{"compound": "UP2O7", "space_group": "P1, #1", "method": "r²SCAN+U", "me* (DOS) [m_0]": 11, "Nc at 300 K [cm⁻³]": 9.1e+20, "separation between the lowest conduction band and the next one of the same spin [eV]": 0.00, "energy separation to the opposite-spin conduction band minimum [eV]": 0.06, "hole density-of-states effective mass [m_0]": 13, "effective valence band density of states (300 K) [cm⁻³]": 1.1e+21}
{"compound": "Ba3Sr3Sb2N2", "space_group": "P6_3/mmc, #194", "method": "r²SCAN+rVV10", "me* (DOS) [m_0]": 0.78, "Nc at 300 K [cm⁻³]": 1.7e+19, "spacing of the two lowest CBs [eV]": 0.00, "hole effective mass mp* [m_0]": 0.37, "hole density-of-states effective mass [m_0]": 0.36, "effective valence band density of states (300 K) [cm⁻³]": 5.5e+18}
{"compound": "MnC6H2O4N2·2H2O", "space_group": "P-1, #2", "method": "r²SCAN+rVV10", "me* (DOS) [m_0]": 2.3, "Nc at 300 K [cm⁻³]": 8.5e+19, "separation between the lowest conduction band and the next one of the same spin [eV]": 0.37, "hole density-of-states effective mass [m_0]": 21, "effective valence band density of states (300 K) [cm⁻³]": 2.5e+21, "VB1–VB2 splitting in the spin channel of the VBM [eV]": 0.12}
{"compound": "Na2Pr4O2Cl9", "space_group": "P2_1/m, #11", "method": "r2SCAN meta-GGA", "me* (DOS) [m_0]": 7.1, "Nc at 300 K [cm⁻³]": 4.7e+20, "separation between the lowest conduction band and the next one of the same spin [eV]": 0.00, "energy separation to the opposite-spin conduction band minimum [eV]": 0.01, "hole effective mass mp* [m_0]": 7.2, "hole density-of-states effective mass [m_0]": 5.4}
{"compound": "Sr2AgGaF8", "space_group": "C2/m, #12", "method": "r2SCAN meta-GGA", "me* (DOS) [m_0]": 0.67, "Nc at 300 K [cm⁻³]": 1.4e+19, "spacing of the two lowest CBs [eV]": 2.66, "hole effective mass mp* [m_0]": 5.1, "hole density-of-states effective mass [m_0]": 9.9, "effective valence band density of states (300 K) [cm⁻³]": 7.9e+20}
{"compound": "Na2TlPuBr6", "space_group": "R3", "method": "r²SCAN+rVV10", "me* (DOS) [m_0]": 18, "Nc at 300 K [cm⁻³]": 1.9e+21, "separation between the lowest conduction band and the next one of the same spin [eV]": 0.02, "energy separation to the opposite-spin conduction band minimum [eV]": 1.68, "hole density-of-states effective mass [m_0]": 23, "effective valence band density of states (300 K) [cm⁻³]": 2.7e+21}
{"compound": "CuPt-ordered InAs0.5P0.5", "method": "r²SCAN+rVV10", "me* (DOS) [m_0]": 0.044, "Nc at 300 K [cm⁻³]": 2.3e+17, "spacing of the two lowest CBs [eV]": 0.88, "hole effective mass mp* [m_0]": 0.41, "hole density-of-states effective mass [m_0]": 0.99, "effective valence band density of states (300 K) [cm⁻³]": 2.5e+19}
{"compound": "AgPuCl4", "space_group": "C2/m, #12", "method": "r²SCAN+rVV10", "me* (DOS) [m_0]": 25, "Nc at 300 K [cm⁻³]": 3.1e+21, "separation between the lowest conduction band and the next one of the same spin [eV]": 0.19, "hole density-of-states effective mass [m_0]": 32, "effective valence band density of states (300 K) [cm⁻³]": 4.5e+21, "VB1–VB2 splitting in the spin channel of the VBM [eV]": 0.07}
{"compound": "kesterite Cu2CoSnSe4", "method": "r2SCAN meta-GGA", "me* (DOS) [m_0]": 0.38, "Nc at 300 K [cm⁻³]": 5.9e+18, "separation between the lowest conduction band and the next one of the same spin [eV]": 0.47, "hole effective mass mp* [m_0]": 0.73, "hole density-of-states effective mass [m_0]": 0.82, "effective valence band density of states (300 K) [cm⁻³]": 1.9e+19}
{"compound": "Ca2SF2", "space_group": "P-3m1, #164", "method": "r2SCAN meta-GGA", "me* (DOS) [m_0]": 0.73, "Nc at 300 K [cm⁻³]": 1.6e+19, "spacing of the two lowest CBs [eV]": 1.52, "hole effective mass mp* [m_0]": 1.9, "hole density-of-states effective mass [m_0]": 5.5, "effective valence band density of states (300 K) [cm⁻³]": 3.2e+20}
{"compound": "NaTlCl2", "space_group": "R-3m, #166", "method": "r²SCAN+rVV10", "me* (DOS) [m_0]": 1.3, "Nc at 300 K [cm⁻³]": 3.7e+19, "spacing of the two lowest CBs [eV]": 2.69, "hole effective mass mp* [m_0]": 0.96, "hole density-of-states effective mass [m_0]": 1.3, "effective valence band density of states (300 K) [cm⁻³]": 3.8e+19}
{"compound": "Fr3NdSb2O6", "space_group": "P-3m1, #164", "method": "r2SCAN meta-GGA", "me* (DOS) [m_0]": 4.8, "Nc at 300 K [cm⁻³]": 2.6e+20, "spacing of the two lowest CBs [eV]": 0.00, "hole effective mass mp* [m_0]": 1.4, "hole density-of-states effective mass [m_0]": 1.5, "effective valence band density of states (300 K) [cm⁻³]": 4.6e+19}
{"compound": "Cs3TlMn2Cl8", "space_group": "P-3m1, #164", "method": "r²SCAN+U+rVV10", "me* (DOS) [m_0]": 7.5, "Nc at 300 K [cm⁻³]": 5.1e+20, "separation between the lowest conduction band and the next one of the same spin [eV]": 0.14, "hole effective mass mp* [m_0]": 8.1, "hole density-of-states effective mass [m_0]": 7.7, "effective valence band density of states (300 K) [cm⁻³]": 5.4e+20}
{"compound": "ZnCoP2O7", "space_group": "C2", "method": "r²SCAN+U", "me* (DOS) [m_0]": 36, "Nc at 300 K [cm⁻³]": 5.4e+21, "separation between the lowest conduction band and the next one of the same spin [eV]": 0.53, "hole effective mass mp* [m_0]": 11, "hole density-of-states effective mass [m_0]": 11, "effective valence band density of states (300 K) [cm⁻³]": 9.2e+20}
{"compound": "C7H11N3O4", "space_group": "P2_1, #4", "method": "r²SCAN+rVV10", "me* (DOS) [m_0]": 10, "Nc at 300 K [cm⁻³]": 8.2e+20, "spacing of the two lowest CBs [eV]": 0.00, "hole effective mass mp* [m_0]": 6.4, "hole density-of-states effective mass [m_0]": 6.1, "effective valence band density of states (300 K) [cm⁻³]": 3.8e+20}
{"compound": "Ag2MgGaF7 weberite", "method": "r2SCAN meta-GGA", "me* (DOS) [m_0]": 0.54, "Nc at 300 K [cm⁻³]": 1e+19, "spacing of the two lowest CBs [eV]": 3.39, "hole effective mass mp* [m_0]": 37, "hole density-of-states effective mass [m_0]": 23, "effective valence band density of states (300 K) [cm⁻³]": 2.8e+21}
{"compound": "MnGa2Cl8", "space_group": "C2/m, #12", "method": "r²SCAN+U+rVV10", "me* (DOS) [m_0]": 0.66, "Nc at 300 K [cm⁻³]": 1.3e+19, "separation between the lowest conduction band and the next one of the same spin [eV]": 0.35, "hole effective mass mp* [m_0]": 17, "hole density-of-states effective mass [m_0]": 11, "effective valence band density of states (300 K) [cm⁻³]": 8.7e+20}
{"compound": "Fe(SeO4)Cl", "space_group": "P4/nmm, #129", "method": "r²SCAN+U", "me* (DOS) [m_0]": 13, "Nc at 300 K [cm⁻³]": 1.2e+21, "separation between the lowest conduction band and the next one of the same spin [eV]": 0.00, "hole effective mass mp* [m_0]": 3.7, "hole density-of-states effective mass [m_0]": 7.3, "effective valence band density of states (300 K) [cm⁻³]": 5e+20}
{"compound": "NaBaAsF6", "space_group": "P312", "method": "r2SCAN meta-GGA", "me* (DOS) [m_0]": 1.2, "Nc at 300 K [cm⁻³]": 3.3e+19, "spacing of the two lowest CBs [eV]": 0.77, "hole effective mass mp* [m_0]": 6.2, "hole density-of-states effective mass [m_0]": 8.9, "effective valence band density of states (300 K) [cm⁻³]": 6.7e+20}
{"compound": "Ba2O(OH)2", "space_group": "C2/m, #12", "method": "r2SCAN meta-GGA", "me* (DOS) [m_0]": 1.0, "Nc at 300 K [cm⁻³]": 2.7e+19, "spacing of the two lowest CBs [eV]": 0.79, "hole effective mass mp* [m_0]": 2.5, "hole density-of-states effective mass [m_0]": 5.9, "effective valence band density of states (300 K) [cm⁻³]": 3.6e+20}
{"compound": "Rb2ZrBr4Cl2", "space_group": "I4/mmm, #139", "method": "r²SCAN+rVV10", "me* (DOS) [m_0]": 4.1, "Nc at 300 K [cm⁻³]": 2.1e+20, "spacing of the two lowest CBs [eV]": 0.08, "hole effective mass mp* [m_0]": 1.2, "hole density-of-states effective mass [m_0]": 2.5, "effective valence band density of states (300 K) [cm⁻³]": 1e+20}
{"compound": "Pb3Zr2TiO9", "space_group": "P3m1, #156", "method": "r2SCAN meta-GGA", "me* (DOS) [m_0]": 4.6, "Nc at 300 K [cm⁻³]": 2.5e+20, "spacing of the two lowest CBs [eV]": 0.00, "hole effective mass mp* [m_0]": 0.82, "hole density-of-states effective mass [m_0]": 2.2, "effective valence band density of states (300 K) [cm⁻³]": 8e+19}
{"compound": "C14H4O6", "space_group": "P2_1/c, #14", "method": "r²SCAN+rVV10", "me* (DOS) [m_0]": 3.6, "Nc at 300 K [cm⁻³]": 1.7e+20, "spacing of the two lowest CBs [eV]": 0.00, "hole effective mass mp* [m_0]": 3.3, "hole density-of-states effective mass [m_0]": 5.5, "effective valence band density of states (300 K) [cm⁻³]": 3.3e+20}
{"compound": "RbZnPuF6", "space_group": "Imma", "method": "r2SCAN meta-GGA", "me* (DOS) [m_0]": 19, "Nc at 300 K [cm⁻³]": 2.1e+21, "separation between the lowest conduction band and the next one of the same spin [eV]": 0.00, "energy separation to the opposite-spin conduction band minimum [eV]": 1.22, "hole density-of-states effective mass [m_0]": 36, "effective valence band density of states (300 K) [cm⁻³]": 5.5e+21}